pristine rhodium (111) substrate, surface Rh atom (bonded to 9 Rh, and to C of the adsorbate; level with the adsorbate-free surface's top heavy atom; one of 3 alike) beside the adsorbed product of the step InMe3 → InMe2* + Me*, coverage 1.01 per nm² by r2SCAN on r2SCAN+rVV10 geometries (remark: the product may have lower forms) → Rh Bader charge (ground state) 0.05 e, Q_Bader of Rh (final state, incl. core-hole charge) -0.07 e